First-principles data

Q: What does r2SCAN meta-GGA give for Ca2NI (space group P63/mmc)?
A: The shear modulus G is 36 GPa and the elastic modulus is 89 GPa.

Task: estimate the HSE06 hybrid DFT result for Li<sub>2</sub>MgN<sub>2</sub>Zn (space group I-42d).
Answer: calculated band gap E<sub>g</sub> 2.77 eV

Task: estimate the HSE06 hybrid DFT result for Be<sub>2</sub>MgTe<sub>3</sub> (space group Cc).
Answer: calculated band gap E<sub>g</sub> 2.79 eV

Q: What does r2SCAN, Reuss's bound at 300 K give for CsCl-type iron rhodium?
A: The bulk modulus in the Reuss approximation at room temperature from the r2SCAN meta-GGA is 207.1 GPa.

Task: estimate the r2SCAN+U result for Cr<sub>4</sub>LaMn<sub>3</sub>O<sub>12</sub> (space group Im-3).
Answer: heat of formation -2.48 eV atom⁻¹

Q: What does r2SCAN meta-GGA give for the (10-1) surface of La2TiN3 (space group C2/c)?
A: The surface energy is 1.03 J m⁻².

Task: estimate the derived from the RPA on the volume (on r2SCAN's orbitals) result for NiSi<sub>2</sub>Th<sub>2</sub> (space group C2/m).
Answer: RPA partial density of Th 7.35 g cm⁻³

Task: estimate the r2SCAN meta-GGA result for MoZn<sub>3</sub> (space group Pm-3m).
Answer: net spin moment 0.00 μB per atom